TiN(111) bearing a full monolayer of O on the next N sites, one third of them capped with H, vs. amorphous HfO$_{2}$ at 6.7 OH/nm², initial uptake of tetrakis(dimethylamido)hafnium after the inhibitor butylphosphonic acid (100 Pa; a layer with a one-molecule gap in each cell wherever it stays), precursor partial pressure 10 Pa / transition-state theory on r²SCAN+rVV10 (no better than guessing on published processes) (remark: this method missed its lab check on sticking probabilities; first steps on ideal surfaces, not a film's selectivity; one patch of a glass that a learned potential made; the limits are for a further step that takes 1 s or no time; this approach missed its lab check on selectivity; uptake on HfO2 may be too high; uptake on oxidised TiN is rough) / lower bound on log₁₀(r_TiN,ox/r_HfO$_{2}$) for oxidized TiN at 350 °C 0.0 / upper bound on log10(r$_{ox}$-TiN/r_HfO$_{2}$) at 350 °C 2.4